{"formula": "ordinary bond between two Si atoms with extra Cl close to where SiO2 meets the (001) face of silicon (interface model 3)", "case": "1.6 Å deep in Si, measured from interface 1", "xc": "hybrid DFT (HSE06)", "remark": "one site in one model; the passivant doesn't stay bonded at the defect; the defect moves or rebonds away from this site; its depth differs with its charge; this method missed its lab check", "isotropic Si-29 hyperfine coupling of the atom with the most spin (charge state 0) [MHz]": -248.5}
{"formula": "germanium vacancy close to the interface between SiO2 and Si0.75Ge0.25(110) strained to the Si lattice constant", "case": "Si0.75Ge0.25 side of interface 2, depth 4.6 Å, 4 Si first neighbours", "xc": "hybrid DFT (HSE06)", "remark": "one site in one model; the carrier is trapped on other atoms nearby; its rebonding leaves an atom further out short of a bond; this method missed its lab check", "isotropic Si-29 hyperfine coupling of the atom with the most spin (charge state -1) [MHz]": -294.4}
{"formula": "oxygen vacancy with incorporated hydrogen near the interface between amorphous La2O3 and the amorphous SiO2 beneath it", "case": "6.0 Å from interface 1 on the amorphous SiO2 side", "xc": "hybrid DFT (HSE06)", "remark": "one site in one model; this method missed its lab check", "isotropic Si-29 hyperfine coupling of the atom with the most spin (charge state 0) [MHz]": -1089.2}